Simulation summary

PdBe2O4 (Cmmm) by DFT (r2SCAN) → effective mass of electrons 0.65 m_e
Be4CsP3 (P4/mmm), P = 16 GPa by DFT-LDA → average volume per atom 13.3 Å^3/atom